DFT results

FeIrO$_4$ in I4$_1$md by r2SCAN+rVV10 => max. atomic moment 3.61 μB, volume magnetization μ$_{0M}$ 0.00 T, energy advantage of parallel spin alignment over the best alternative arrangement -6 meV per magnetic atom
CaPd3O4 in Pm-3n by DFT (r2SCAN) => magnetic moment per atom 0.00 μ_B/atom
Th2CI3 in Pbcn by r2SCAN+D4 => formation energy -1.11 eV per atom
Y3Mg in P63/mmc, (20-21) surface by DFT (r2SCAN) => WF 3.32 eV